First-principles data

Within HSE06 on r²SCAN geometries, GaAlAs₂ (space group P-4m2) with 12.5% of the Ga atoms replaced by C (1.4×10²¹ cm⁻³) (ordered-alloy model without spin-orbit coupling, periodic arrangement of neutral dopant atoms, undoped bulk r2SCAN cell dimensions) (remark: not checked against measurements; unreliable, as the coarse k-mesh may polarize the carriers falsely; its carriers are neither clearly free nor bound) is found to have a magnetic moment per dopant of 0.50 μB, a magnetic moment on C of 0.06 μB and a magnetic moment on C's neighbors of 0.10 μB. Within r²SCAN, SiGe (F-43m) with Mg on 6.25% of the Ge sites (1.5×10²¹ cm⁻³) (ordered alloy, periodic array of neutral dopants, at the undoped r2SCAN lattice, site symmetry -43m) (remark: not checked against measurements; the moment in the relaxation may come from a coarse k-mesh) is found to have a magnetic moment per dopant of 0.89 μB. Within LAK on r²SCAN geometries, Ge-doped InAlP₂ (P-4m2, 3.12% of In sites substituted, 3.4×10²⁰ cm⁻³) (ordered-alloy model without spin-orbit coupling, periodic arrangement of neutral dopant atoms, undoped bulk r2SCAN cell dimensions) (remark: not checked against measurements) is found to have a magnetic moment per dopant of 0.96 μB, a magnetic moment on Ge of 0.19 μB and a magnetic moment on Ge's neighbors of 0.28 μB. Within r²SCAN, α-Ga₂O₃ (R-3c) with 1.56 at.% of the Ga sublattice occupied by Ce (6.5×10^20 cm^-3) (periodic neutral impurities, r2SCAN lattice of the undoped host, spin-orbit coupling neglected) (remark: not checked against measurements; dopant states pin the Fermi level, so the carrier count is an estimate) is found to have a magnetic moment per dopant of 0.88 μB, a magnetic moment on Ce of 0.79 μB and a magnetic moment on Ce's neighbors of -0.03 μB.